Cd2Mg3Rh2Zr5 (F-43m) was studied in r2SCAN, where its magnetic moment per atom equals 0.00 μ_B/atom.

CsCuF4 (I4/mcm) (NSP calculation) was studied in r2SCAN, where its volume equals 19.7 A^3/atom.

AlO4P (Cmcm) was studied in r2SCAN0, where its calculated minimum direct band gap equals 8.91 eV, its density ρ equals 3.56 g/cc and its ΔE vs. competing phases equals 59 meV/atom. Experimentally, AlO4P (berlinite, P3121) has a density of 2.56 g/cm³.

Co6FeLi13O20 (Cm) was studied in r2SCAN+U (remark: the magnetic order is undecided), where its maximum on-site magnetic moment equals 1.72 μB, its magnetic polarization J equals 0.00 T and its lowest energy among non-FM spin configurations, referenced to FM equals -3.9 meV per magnetic atom.

zinc blende BP was studied in PBE, where its bulk modulus K equals 162 GPa. When it is measured, the bulk modulus is 173 GPa.

BeO4PRb (F-43m) was studied in r2SCAN, where its volume equals 13.8 A^3/atom.

Within r2SCAN+U, GdCr3(BO3)4 (R32) is found to have a magnetic moment per atom of 0.80 μ_B/atom.

YCo3Ni2 (P6/mmm) was studied in r2SCAN, where its formation energy from the elements equals -0.14 eV atom⁻¹.

CuF6KZn (F-43m) was studied in r2SCAN, where its formation energy from the elements equals -2.31 eV atom⁻¹.

Within r2SCAN+U, Cs2ZnNiO4 (I-4) is found to have a density ρ of 5.22 g/cc and a ΔE vs. competing phases of 120 meV/atom.

BiZr3 (I-4) was studied in r2SCAN, where its formation energy from the elements equals -0.32 eV atom⁻¹.

PbPt5Re4 (Cmmm) was studied in PBE, where its bulk modulus K equals 217 GPa.

Within r2SCAN, Ag2NbRbS4 (P-1) is found to have a volume of 26.9 A^3/atom.

Within r2SCAN, Mg3N2 (P-4m2) is found to have a magnetic moment per atom of 0.00 μ_B/atom.

Within r2SCAN, CsOs2P2 (I4/mmm) is found to have a volume of 22.8 A^3/atom.

Ir3Si5Y2 (Cmc2_1) was studied in r2SCAN, where its formation energy from the elements equals -0.89 eV atom⁻¹.

CsVBr4 (P4/mbm) was studied in r2SCAN+U+rVV10, where its density ρ equals 4.17 g/cc.

BaF8Xe (P1) was studied in r2SCAN, where its volume equals 15.3 A^3/atom.

inverse perovskite BaF3Li was studied in r2SCAN, where its volume equals 12.6 A^3/atom.

Within r2SCAN+U, AlGeMoO6 (Cmmm) is found to have a formation energy from the elements of -2.30 eV atom⁻¹.

Within r2SCAN, Ir2OsPtSi4 (Pm) (NSP calculation) is found to have a bulk modulus K of 230 GPa.

Within r2SCAN, LiScO2 (R-3m) is found to have a bulk modulus K of 117 GPa.

Within r2SCAN, Li2CO3 (P63/mcm) is found to have a formation energy from the elements of -1.98 eV atom⁻¹. Experimentally, Li2CO3 (C2/c) has a formation enthalpy of -1215.9 kJ/mol (298 K).

Within PET-MAD corrected by r2SCAN, B2O3-I (temperature: 1200) is found to have a linear thermal expansivity α averaged over 300–1200 K in molecular dynamics with a DFT-corrected ML force field of 24.5 10⁻⁶/K, a difference between the largest and smallest axial thermal expansion coefficients over 300–1200 K from molecular dynamics with a DFT-corrected potential of 54.0 10⁻⁶/K and an absolute value of the average linear CTE (300–1200 K) of 24.5 10⁻⁶/K.

GdIr2NbSb2 (I-42d) was studied in r2SCAN, where its formation energy from the elements equals -0.86 eV atom⁻¹.

Cl4GeLiTl (Cc) was studied in r2SCAN, where its formation energy from the elements equals -1.30 eV atom⁻¹.

As2CuSr (P4/nmm) was studied in PBE, where its density ρ equals 5.66 g/cc, its ΔE vs. competing phases equals 62 meV/atom, its E_coh equals 3.33 eV atom⁻¹ and its DOS at the Fermi level equals 0.61 per eV per atom.

ilmenite-type O3SnZn (R-3) was studied in r2SCAN, where its magnetic moment per atom equals 0.00 μ_B/atom.

Within r2SCAN+U, CrO4Os (P-42_1m) is found to have a magnetic moment per atom of 0.00 μ_B/atom.

Within r2SCAN, Ca2CdS4Sn (Pmm2) is found to have a density ρ of 3.98 g/cc, a ΔE vs. competing phases of 58 meV/atom and an E_coh of 4.03 eV atom⁻¹.

Within r2SCAN+U, Co2O4V (P4_1) is found to have a maximum on-site magnetic moment of 2.56 μB, a magnetic polarization J of 0.16 T and a lowest energy among non-FM spin configurations, referenced to FM of -33 meV per magnetic atom. In the lab, Co2O4V (spinel, Fd-3m) shows a saturation moment per atom of 0.03 μB (4.2 K).

NaSc2O4H (P-3m1) was studied in r2SCAN, where its density ρ equals 3.41 g/cc, its ΔE vs. competing phases equals 37 meV/atom and its E_coh equals 5.78 eV atom⁻¹.